First-principles data

Calculations on HfS₂(0001) (P3̄m1) on Al₂O₃(0001) (R3̄c) with r2SCAN+rVV10 yield an ideal work of separation of 0.44 J m⁻², a shortest nearest-neighbour distance across the interface of 2.63 Å and a dipole potential step across the interface of -0.29 eV.

With r2SCAN+rVV10, we obtain for Rh(111) on CaO(001) (rock salt structure) (remark: this method failed a lab check: a work of adhesion's change between two substrates) an ideal work of separation of 1.17 J m⁻², a work of adhesion (limited to the metal's work of cohesion) of 1.17 J m⁻² and a wetting angle of 124 degrees.

Calculations on F-43m HfPdSn(110) on I41/amd HfSiO4(101) with r2SCAN+rVV10 yield an ideal work of separation of 1.56 J m⁻², a shortest nearest-neighbour distance across the interface of 2.13 Å and a dipole potential step across the interface of 2.13 eV.

Calculations on SrZrN₂(101̄4) (R3̄m) on LaScO₃(111) (Pnma) with r2SCAN+rVV10 yield an ideal work of separation of 1.72 J m⁻², a shortest nearest-neighbour distance across the interface of 2.19 Å and a dipole potential step across the interface of 0.08 eV.